DFT results

O(Hf)2 dangling-bond defect near the a-HfO2/ML-WSe2 interface, 1.0 Å deep in a-HfO2, measured from interface 2 by HISS (remark: one site in one model; shallow levels aren't counted; a metastable neutral radical may be missing) -> stable charge state q for all Fermi levels in the gap of the WSe2 monolayer -1 e